Compound  Space group  Functional  Result
Tl3B3S10  P-1, No. 2  DFT (r2SCAN)  C44 20.3 GPa; C55 12.5 GPa; C66 9.9 GPa; C14 -0.6 GPa; C15 -4.4 GPa; C16 5.5 GPa
Al2GaZnBa  I4mm, No. 107  DFT (r2SCAN)  average Ba Bader charge 1.17 e; average Zn Bader charge -0.96 e; average Ga Bader charge -1.31 e; average Al Bader charge 0.56 e
cesium hexafluoroantimonate  R-3, No. 148  DFT (r2SCAN)  average Cs Bader charge 0.96 e; average Sb Bader charge 3.40 e; average F Bader charge -0.73 e
AlMoTi2  P4/mmm, No. 123  DFT (r2SCAN)  Fermi-level DOS projected onto Ti 3d orbitals (per eV per Ti atom) 0.63; Fermi-level DOS projected onto Mo 4d orbitals (per eV per Mo atom) 0.58; Fermi-level DOS projected onto Al 3p orbitals (per eV per Al atom) 0.28